DFT results

Within r2SCAN meta-GGA, Lu₂ScNi₉ (space group #160) is found to have a density ρ of 9.58 g/cc, an energy relative to competing phases of 1 meV/atom, a crystal binding energy relative to isolated atoms of 4.96 eV per atom and a total density of states (TDOS) at E_F of 0.75 per eV per atom. Within r2SCAN meta-GGA, cubic BN is found to have an elongation of the Wulff polyhedron of 1, an equilibrium crystal shape (ECS) flatness of 1, an area fraction of the dominant facet family in the Wulff shape of 100 %, a weighted surface energy of the Wulff shape of 2.98 J/m², a formation energy E_f of 5 nm NPs of -1.175 eV per atom and a sphericity of the Wulff shape of 0.905. K₂ZnGeTe₄ (space group #121) was studied in r2SCAN+rVV10, where its cell volume per atom equals 31.5 A^3/atom. Within RPBE, a PrNi₂Bi₂(100) slab (space group #129) (slab: large) is found to have a H adsorption energy (RPBE) of -0.609 eV. Within r2SCAN meta-GGA, interstitial F in Pd8Cu2In (space group C2/m) is found to have a F–host binding energy for a single guest atom of 0.14 eV, a relaxation volume of one F interstitial of 14.5 Å³ and a change in total magnetic moment of the cell on adding one F atom of 0.00 Bohr magnetons. Within r2SCAN meta-GGA, a 6R-CaSi₂(011̄2) slab is found to have a specific surface energy of 1.01 J/m². Cs₄Sc₄AsP₇S₂₈ (space group #1) was studied in HSEsol, where its net magnetization equals 0.00 μ_B/atom. LiTi₆₃ (space group #42) was studied in r2SCAN meta-GGA, where its density ρ equals 4.54 g/cc, its energy relative to competing phases equals 38 meV/atom, its crystal binding energy relative to isolated atoms equals 4.60 eV per atom and its total density of states (TDOS) at E_F equals 0.80 per eV per atom. MgHg4Te5 (space group P3m1) was studied in r2SCAN+rVV10, where its formation enthalpy equals -0.32 eV per atom. Within the study of doping limits (r2SCAN, against HSE06's band edges), DyTiO3Cl (space group C2/m) is found to have an n-type doping limit below the conduction band minimum of -0.27 eV, a p-type doping limit relative to the valence band maximum of 1.69 eV and a doping limit (lesser of n-type and p-type) of -0.27 eV. a Ta₄CoBe(001) slab (space group #97) (no spin) was studied in r2SCAN meta-GGA, where its electron work function equals 4.46 eV. Fe₃Co₇ (space group #12) was studied in r2SCAN meta-GGA, where its net magnetization equals 2.20 μ_B/atom. Within BEEF-vdW, Cu₇Ag (space group #47) is found to have a density ρ of 8.69 g/cc and a total density of states (TDOS) at E_F of 0.30 per eV per atom. Within r2SCAN meta-GGA, NaGaP (space group #12) is found to have an ε_elec from r2SCAN of 8.48. an Ag₂SnTe₂S(010) slab (space group #9) was studied in r2SCAN meta-GGA, where its specific surface energy equals 0.33 J/m². Ga2SnI8 (space group C2/m) (no spin) was studied in r2SCAN+rVV10, where its cell volume per atom equals 41.9 A^3/atom.